Computed values

- Al-doped HfO2/SiO2 on Si(001), Si dangling bond (backed by three Si) (charge 0; spin moment 1 μB; 0.7 Å into the Si from the Si/SiO2 interface at the channel's upper face; nearest its centre are Si at 0.0 Å, Si at 2.3 Å and Si at 2.3 Å) in a stack: PBEsol on HSE06 geometries (remark: atoms' shifts narrowly missed their lab check; one small model of the interface) mean initial-state Si 2p core-level shift (CLS) in binding energy due to the defect for 2 atoms at 3.8 Å from its centre -0.01 eV, defect-induced initial-state O 1s CLS of a single atom at 3.8 Å from the centre of the defect 0.00 eV, defect-induced initial-state O 1s CLS of a single atom at 3.9 Å from the centre of the defect 0.01 eV, defect-induced initial-state Si 2p CLS of a single atom at 3.9 Å from the centre of the defect 0.01 eV, mean initial-state Si 2p core-level shift (CLS) in binding energy due to the defect for 3 atoms at 4.0 Å from its centre 0.00 eV, defect-induced initial-state O 1s CLS of a single atom at 4.0 Å from the centre of the defect 0.01 eV